Simulation summary

Q: What does r2SCAN give for Ba₃IrIn [P2₁/c]?
A: The density is 6.06 g/cm³, the energy above competing phases is 56 meV/atom, the cohesive energy is 3.46 eV/atom and the states at Fermi level is 0.81 per eV per atom.

Task: estimate the r2SCAN result for Y₂Al₃Si₄ [Cmce].
Answer: density 3.76 g/cm³, energy above competing phases 74 meV/atom, cohesive energy 4.57 eV/atom and states at Fermi level 0.27 per eV per atom